DFT results

formula & space group & case & theory & remark & energy of formation [eV/atom] & lab value \\
\hline
thortveitite-type In$_2$O$_7$Si$_2$ & - & - & TPSS & doubtful: it includes the strain energy of another functional's geometry & -2.31 & - \\
hexagonal N$_2$NbV & P$\bar{6}$m2 & - & GGA-PBEsol & - & -1.27 & - \\
RuCoGaAl & P4mm & - & SevenNet-0 (machine-learned potential) & - & -0.51 & - \\
orthorhombic O$_8$PbSnZr$_2$ & Cmm2 & - & SevenNet-0+D3(BJ) (machine-learned potential) & - & -2.34 & - \\
Bi2SbGaTe6 & Cm & sheet, 1 layer & rev-vdW-DF2 & - & -0.10 & - \\
cubic C$_4$Si$_3$Sn & P$\bar{4}$3m & - & PBE+rVV10L & doubtful: it includes the strain energy of another functional's geometry & 0.07 & - \\
triclinic AgAlGa$_5$Hf$_4$Zn & P$\bar{1}$ & - & GGA-PBEsol & - & -0.40 & - \\
clinopyroxene MgGeO3 & C2/c & - & r²SCAN & doubtful: it includes the strain energy of another functional's geometry & -2.37 & MgGeO3 (phase not stated): formation enthalpy = -1208.3 kJ/mol (298 K) \\
monoclinic MoSSe$_2$TeW & Pm & - & LDA & doubtful: it includes the strain energy of another functional's geometry & -0.61 & - \\
tetragonal H$_2$Li$_8$NP & I$\bar{4}$ & - & PET-MAD-S 1.6 (machine-learned potential) & - & -0.49 & - \\
Al7BN8 & P3m1 & - & MACE-MPA-0 (machine-learned potential) & - & -1.32 & - \\
Pb2ZrTiO6 & Amm2 & - & MACE-MPA-0+D3(BJ) (machine-learned potential) & - & -2.56 & - \\
beta-SbO2 & C2/c & - & r²SCAN & - & -1.57 & Sb2O4 (phase not stated): formation enthalpy = -907.5 kJ/mol, or -1.568 eV/atom (298 K) \\
rhombohedral Bi$_2$GeSe$_4$ & R3m & - & PET-OMat-S (machine-learned potential) & doubtful: it includes the strain energy of another functional's geometry & -0.30 & - \\
GaAlAsBi & R3m & - & PBE+D4 & doubtful: it includes the strain energy of another functional's geometry & -0.02 & - \\
monoclinic Be$_6$Se$_5$Te & Cm & - & PET-OMat-S (machine-learned potential) & - & -0.72 & - \\